Relaxed structures from a DFT study of the reaction N2H4(g) → NH2* + NH2* (dissociative adsorption; NH2 goes to the In rest atom and NH2 to the In adatom) at an adatom and the nearest rest atom (bare In and bare In) on clean InN(0001)-2×2 with In adatoms

They can include metastable forms and reference structures, such as a clean host or a free molecule. Learned potentials proposed many of the starting structures, and made any amorphous part.

A slab (B3F9H13In51N50), relaxed in r2SCAN+rVV10 with the first 45 atoms held:
126
Lattice="12.2549 0 0 -6.1275 10.6131 0 0 0 30" pbc="T T F"
F 3.507 1.156 6
F 9.5 2.459 6
F -0.753 3.46 6
F -2.62 4.693 6
F 3.373 5.997 6
F 5.375 6.998 6
F 3.507 8.231 6
F -2.754 9.535 6
F -0.753 10.536 6
B 4.085 0 6.457
B -2.042 3.538 6.457
B 4.085 7.075 6.457
H 10.213 0 6.987
H 1.021 1.769 6.987
H 7.149 1.769 6.987
H 4.085 3.538 6.987
H 1.021 5.307 6.987
H 7.149 5.307 6.987
H -2.043 7.075 6.987
H -5.106 8.844 6.987
H 1.021 8.844 6.987
N 4.085 0 7.997
N 10.213 0 7.997
N 1.021 1.769 7.997
N 7.149 1.769 7.997
N -2.042 3.538 7.997
N 4.085 3.538 7.997
N 1.021 5.307 7.997
N 7.149 5.307 7.997
N -2.043 7.075 7.997
N 4.085 7.075 7.997
N -5.106 8.844 7.997
N 1.021 8.844 7.997
In 2.042 0 8.685
In 8.17 0 8.685
In -1.021 1.769 8.685
In 5.106 1.769 8.685
In 2.042 3.538 8.685
In 8.17 3.538 8.685
In -1.021 5.307 8.685
In 5.106 5.307 8.685
In -4.085 7.075 8.685
In 2.042 7.075 8.685
In -1.021 8.844 8.685
In 5.106 8.844 8.685
N 2.029 0.006 10.839
N 8.169 0.003 10.849
N -1.014 1.761 10.84
N 2.043 3.534 10.84
N -1.02 5.311 10.835
N 2.037 7.083 10.846
N 8.164 7.072 10.835
N -1.006 8.837 10.844
N 5.11 8.854 10.839
N 5.116 1.78 10.851
N 8.156 3.535 10.86
N 5.112 5.294 10.851
In -2.037 3.534 11.522
In 1.017 5.313 11.532
In -2.04 7.074 11.533
In 4.091 7.078 11.522
In -5.109 8.851 11.544
In -2.047 10.612 11.506
In 10.222 0.002 11.551
In 1.014 1.765 11.567
In 7.145 1.768 11.58
In 4.085 3.536 11.562
In 7.145 5.307 11.569
In 1.025 8.842 11.574
N 10.24 -0.001 13.709
N 1.002 1.766 13.731
N -2.028 3.537 13.688
N 4.074 3.528 13.739
N 1.004 5.325 13.68
N -2.04 7.074 13.678
N 4.105 7.078 13.689
N -5.106 8.857 13.691
N -2.055 10.605 13.662
N 7.14 1.761 13.779
N 7.143 5.315 13.754
N 1.035 8.835 13.757
In 5.058 1.726 14.411
In 11.213 1.775 14.449
In 8.209 3.549 14.375
In 2 3.563 14.364
In -1.028 5.316 14.416
In 5.081 5.313 14.406
In 2.078 7.037 14.396
In -4.065 7.116 14.378
In -1.053 8.846 14.382
In 5.123 8.84 14.436
In -4.077 10.605 14.419
In 2.097 10.601 14.386
N 1.989 3.603 16.527
N -1.04 5.325 16.543
N -4.059 7.118 16.546
N -1.033 8.851 16.544
N 2.084 0.017 16.569
N 5.053 1.699 16.645
N 11.199 1.797 16.635
N 8.19 3.541 16.609
N 5.075 5.278 16.644
N 2.113 7.043 16.582
N 5.133 8.844 16.561
N 2.106 10.61 16.626
In 1.025 8.809 16.938
In 7.132 1.756 16.969
In 7.163 5.356 16.998
In 1.026 1.782 17.087
In 4.014 3.49 17.111
In 0.992 5.359 17.421
In -2.036 7.097 17.387
In -5.063 8.88 17.377
In 10.276 0.007 17.503
In -2.03 3.566 17.472
In 4.112 7.092 17.472
In -2.056 10.505 17.611
N 1.963 2.049 19.319
H 2.487 1.168 19.417
N 2.935 3.123 19.367
H 2.389 3.994 19.387
In -1.051 5.36 19.537
In 5.218 8.814 19.509
In -3.1 8.648 20.029
H 1.306 2.126 20.094
H 3.465 3.067 20.235

A slab (B3F9H13In51N50), relaxed in r2SCAN+rVV10 with the first 45 atoms held:
126
Lattice="12.2549 0 0 -6.1275 10.6131 0 0 0 30" pbc="T T F"
F 3.507 1.156 6
F 9.5 2.459 6
F -0.753 3.46 6
F -2.62 4.693 6
F 3.373 5.997 6
F 5.375 6.998 6
F 3.507 8.231 6
F -2.754 9.535 6
F -0.753 10.536 6
B 4.085 0 6.457
B -2.042 3.538 6.457
B 4.085 7.075 6.457
H 10.213 0 6.987
H 1.021 1.769 6.987
H 7.149 1.769 6.987
H 4.085 3.538 6.987
H 1.021 5.307 6.987
H 7.149 5.307 6.987
H -2.043 7.075 6.987
H -5.106 8.844 6.987
H 1.021 8.844 6.987
N 4.085 0 7.997
N 10.213 0 7.997
N 1.021 1.769 7.997
N 7.149 1.769 7.997
N -2.042 3.538 7.997
N 4.085 3.538 7.997
N 1.021 5.307 7.997
N 7.149 5.307 7.997
N -2.043 7.075 7.997
N 4.085 7.075 7.997
N -5.106 8.844 7.997
N 1.021 8.844 7.997
In 2.042 0 8.685
In 8.17 0 8.685
In -1.021 1.769 8.685
In 5.106 1.769 8.685
In 2.042 3.538 8.685
In 8.17 3.538 8.685
In -1.021 5.307 8.685
In 5.106 5.307 8.685
In -4.085 7.075 8.685
In 2.042 7.075 8.685
In -1.021 8.844 8.685
In 5.106 8.844 8.685
N 2.029 0.008 10.839
N -1.014 1.763 10.84
N 2.045 3.537 10.841
N -1.014 5.315 10.838
N -4.083 7.073 10.833
N 2.029 7.081 10.846
N -1.005 8.835 10.843
N 5.109 8.853 10.836
N 2.035 10.608 10.847
N 5.113 1.784 10.856
N 8.158 3.534 10.856
N 5.11 5.293 10.856
In 10.218 0.002 11.54
In -2.035 3.54 11.518
In 1.019 5.311 11.547
In -2.035 7.075 11.542
In 4.082 7.081 11.513
In -5.108 8.849 11.537
In -2.045 10.607 11.501
In 1.015 1.77 11.563
In 7.149 1.766 11.571
In 4.081 3.537 11.575
In 7.151 5.31 11.558
In 1.02 8.837 11.588
N 10.229 -0.001 13.692
N 0.999 1.775 13.727
N -2.028 3.548 13.681
N 1.013 5.314 13.702
N 7.159 5.322 13.741
N -2.032 7.078 13.691
N 4.087 7.088 13.677
N -5.108 8.853 13.681
N -2.054 10.596 13.657
N 7.152 1.756 13.766
N 4.071 3.533 13.771
N 1.024 8.824 13.777
In 5.074 1.713 14.384
In 11.202 1.774 14.427
In 8.21 3.549 14.365
In 1.99 3.553 14.404
In -1.025 5.317 14.431
In 5.099 5.343 14.369
In 2.075 7.03 14.427
In -4.059 7.123 14.382
In -1.061 8.849 14.42
In 5.118 8.846 14.414
In -4.082 10.609 14.397
In 2.094 10.59 14.389
N 2.069 0.007 16.537
N -1.013 5.321 16.548
N 5.115 8.846 16.534
N 5.072 1.699 16.621
N 11.177 1.781 16.591
N 8.194 3.541 16.596
N 2.006 3.563 16.619
N 5.105 5.327 16.601
N 2.106 7.022 16.623
N -4.05 7.131 16.555
N -1.055 8.875 16.597
N 2.092 10.591 16.626
In 7.147 1.753 16.969
In 4.075 3.526 16.966
In 7.187 5.362 17.003
In 1.009 8.792 16.966
In 0.994 1.734 17.105
In -2.038 7.098 17.41
In -5.09 8.884 17.357
In -2.019 3.551 17.45
In 1.009 5.33 17.5
In 4.123 7.106 17.471
In 4.137 10.606 17.48
In -2.109 10.561 17.62
N 0.69 1.823 19.422
In -1.107 5.377 19.477
In 5.219 8.808 19.537
H -0.142 1.237 19.552
H 0.426 2.793 19.635
H 2.611 1.653 19.954
In -3.527 9.175 20.132
N 1.714 1.317 20.291
H 1.574 1.667 21.235

A slab (B3F9H13In51N50), relaxed in r2SCAN+rVV10 with the first 45 atoms held:
126
Lattice="12.2549 0 0 -6.1275 10.6131 0 0 0 30" pbc="T T F"
F 3.507 1.156 6
F 9.5 2.459 6
F -0.753 3.46 6
F -2.62 4.693 6
F 3.373 5.997 6
F 5.375 6.998 6
F 3.507 8.231 6
F -2.754 9.535 6
F -0.753 10.536 6
B 4.085 0 6.457
B -2.042 3.538 6.457
B 4.085 7.075 6.457
H 10.213 0 6.987
H 1.021 1.769 6.987
H 7.149 1.769 6.987
H 4.085 3.538 6.987
H 1.021 5.307 6.987
H 7.149 5.307 6.987
H -2.043 7.075 6.987
H -5.106 8.844 6.987
H 1.021 8.844 6.987
N 4.085 0 7.997
N 10.213 0 7.997
N 1.021 1.769 7.997
N 7.149 1.769 7.997
N -2.042 3.538 7.997
N 4.085 3.538 7.997
N 1.021 5.307 7.997
N 7.149 5.307 7.997
N -2.043 7.075 7.997
N 4.085 7.075 7.997
N -5.106 8.844 7.997
N 1.021 8.844 7.997
In 2.042 0 8.685
In 8.17 0 8.685
In -1.021 1.769 8.685
In 5.106 1.769 8.685
In 2.042 3.538 8.685
In 8.17 3.538 8.685
In -1.021 5.307 8.685
In 5.106 5.307 8.685
In -4.085 7.075 8.685
In 2.042 7.075 8.685
In -1.021 8.844 8.685
In 5.106 8.844 8.685
N 2.027 0.009 10.838
N -1.013 1.762 10.84
N 2.044 3.534 10.842
N -1.016 5.312 10.837
N -4.086 7.076 10.833
N 2.029 7.08 10.846
N -1.006 8.837 10.843
N 5.11 8.855 10.837
N 2.04 10.611 10.847
N 5.113 1.783 10.856
N 8.16 3.532 10.856
N 5.109 5.292 10.856
In 10.222 0.004 11.547
In -2.033 3.536 11.523
In 1.018 5.308 11.544
In -2.036 7.074 11.537
In 4.084 7.083 11.511
In -5.108 8.852 11.541
In -2.049 10.609 11.502
In 1.015 1.767 11.571
In 7.148 1.766 11.571
In 4.079 3.535 11.575
In 7.152 5.308 11.553
In 1.022 8.84 11.58
N 10.237 0.002 13.702
N 1 1.77 13.736
N -2.026 3.541 13.687
N 1.008 5.312 13.697
N 7.16 5.319 13.733
N -2.032 7.076 13.683
N 4.09 7.09 13.674
N -5.107 8.859 13.687
N -2.062 10.598 13.658
N 7.15 1.756 13.767
N 4.067 3.53 13.771
N 1.028 8.83 13.765
In 5.072 1.71 14.385
In 8.21 3.549 14.367
In 1.985 3.553 14.407
In -1.029 5.316 14.431
In 5.1 5.34 14.356
In 2.072 7.032 14.408
In -4.061 7.122 14.372
In -1.058 8.85 14.402
In 5.12 8.844 14.425
In -4.082 10.609 14.423
In 2.098 10.593 14.387
In 11.207 1.775 14.45
N -4.054 7.128 16.539
N 5.117 8.845 16.545
N 2.07 0.011 16.569
N 5.067 1.699 16.626
N 11.178 1.791 16.624
N 8.189 3.541 16.598
N 1.997 3.571 16.618
N -1.027 5.326 16.554
N 5.105 5.323 16.584
N 2.095 7.029 16.598
N -1.051 8.878 16.57
N 2.098 10.597 16.623
In 4.068 3.528 16.946
In 1.008 8.802 16.95
In 7.144 1.752 16.967
In 7.183 5.363 16.998
In 0.991 1.738 17.146
In -2.038 7.108 17.389
In 4.105 7.092 17.448
In -5.081 8.876 17.369
In -2.031 3.565 17.467
In 0.998 5.351 17.488
In 4.135 10.609 17.503
In -2.092 10.552 17.639
N 1.186 2.127 19.436
H 1.108 3.152 19.47
In -1.115 5.391 19.527
In 5.215 8.777 19.497
H 2.138 1.871 19.694
H -0.563 1.275 19.886
In -3.2 8.745 20.04
N 0.302 1.492 20.379
H 0.067 2.163 21.106
